{"compound": "TiTaCo6", "space_group": "P4/mmm", "system": "+1.12% shear strain between [110] and [001]", "method": "DFT-PBEsol", "near-Fermi-level density of states (DOS, window half-width ≈ 0.2 eV) [states/eV per atom]": 1.070}
{"compound": "Ag2CMg2O", "space_group": "R3m", "method": "DFT-PBEsol", "near-Fermi-level density of states (DOS, window half-width ≈ 0.2 eV) [states/eV per atom]": 0.284}
{"compound": "Cl4CuFe", "space_group": "Cmmm", "method": "DFT-PBEsol", "near-Fermi-level density of states (DOS, window half-width ≈ 0.2 eV) [states/eV per atom]": 0.670, "spin polarisation near the Fermi level [%]": -7.41}
{"compound": "AgPAsI", "space_group": "Pmm2", "method": "PBEsol+SOC", "near-Fermi-level density of states (DOS, window half-width ≈ 0.2 eV) [states/eV per atom]": 0.372, "average v_F [10⁵ m/s]": 7.048}